DFT results

## PbCdTe2 (P3m1)
LDA results
volume per atom: 38.3 Å³/atom

## CaCoNi2Ga4 (R-3m), -0.75% biaxial strain parallel to (10-10)
r²SCAN results
volume per atom: 15.5 Å³/atom